DFT results

When C10H2I2O2S2 (C2/c) is calculated with r2SCAN+rVV10, the hole mass (harmonic mean over directions) is 1.727 m_e.

We ran DFT (LDA) on Na2LiNiH6 (Fm-3m) (at 9 GPa) and found that its density of states within about 0.2 eV of the Fermi level is 0.254 states/eV per atom.

When Cu2HgSiSTe3 (Cm) is calculated with DFT (PBEsol), the lowest optical phonon at the zone centre (negative if imaginary) is 31.11 cm⁻¹.

When ScMnCu2 (P4/mmm) is calculated with DFT (PBEsol), the density is 6.897 g/cm³, the mean distance to the nearest neighbour is 2.678 Å, the lattice constant a is 3.788 Å, the lattice constant c is 3.809 Å and the mean distance from the Cu site to its 12 nearest neighbours is 2.683 Å.

We ran DFT (PBEsol) on Ce2Pt4ZnSn3 (P-4m2) and found that its net moment is 0.16 μB per atom.

We ran DFT (r2SCAN) on SnPb2STe2 (P-3m1) and found that its energy of formation is -0.46 eV per atom.

We ran DFT (PBEsol) on ZrCu4Ga (F-43m) and found that its Poisson's ratio (Hill average) is 0.427.

When Ca2MnI6 (P-31m) (at 0.5 GPa) is calculated with rMGGAC, the largest spin moment on one atom is 4.552 μB.

When Na2InBS4 (I-4) is calculated with PET-OMAD-S (machine-learned potential) (remark: without LO-TO splitting), the top optical phonon is 625 cm⁻¹.

When InGa5P3Sb3 (P3m1) is calculated with DFT (LDA) (remark: doubtful: it includes the strain energy of another functional's geometry), the energy of formation is -0.13 eV per atom.

When In2AsSb (Pmn21) is calculated with AM05 (remark: doubtful: it includes the strain energy of another functional's geometry), the energy relative to the Pmc21 order is 4.040 meV/atom.

When Ni7Ge (Pmm2) is calculated with DFT (PBEsol), the net moment is 0.28 μB per atom.